| Crystal | Case | Method | Remark | Reverse barrier referenced to the products adsorbed separately [eV] |
|---|---|---|---|---|
| the reaction HCOOH* → HCO* + OH* on Ir(211) precovered with 12.8 F per nm² | 1.09 nm² cell | RPBE//rev-vdW-DF2 | the layer rearranges into a higher form than its reference, and a lower one may exist; the barrier may be too high, as the path starts above the reactants' lowest state | 0.79 |
| surface reaction CC(O)O(ads) → CO2(ads) + C(ads) on oxygen-covered Ru(10-15) (14.8 O atoms/nm²) | 1.35 nm² of surface per periodic cell | r²SCAN+rVV10//rev-vdW-DF2 | the same calculation in rev-vdW-DF2 missed its lab check on clean surfaces' barriers; the surface itself rearranges; the layer rearranges into a higher form than its reference, and a lower one may exist; the search may have missed a lower arrangement of the layer | 2.21 |
| cleavage of SiH3Cl* into SiH3* and Cl* on NiSi(111) with Ni/Si termination and 6.9 preadsorbed Cl per nm² | 1.16 nm² of surface per periodic cell | r²SCAN+rVV10//rev-vdW-DF2 | the same calculation in rev-vdW-DF2 missed its lab check on clean surfaces' barriers; the layer rearranges into a higher form than its reference, and a lower one may exist; the surface itself rearranges; DFT didn't follow the whole path | 1.62 |